1. LaV₂Si₂C (P4/mmm): DFT (r2SCAN) volume 16 Å³/atom